First-principles data

one-shot HSE06 on r²SCAN+rVV10 orbitals and geometries run on a free-standing (101) film of 8 cation layers cut from polar orthorhombic (Pca21) Hf0.5Zr0.5O2, polar axis c, Hf and Zr in alternate planes, at -3% biaxial strain, bare (remark: not checked against measurements; it may have no barrier to the lower form; only metastable; the k-mesh can miss a band edge) finished: bulk-based EA of the positively polarized surface = 0.49 eV, electron affinity from the bulk CBM at the negative polar surface = 2.99 eV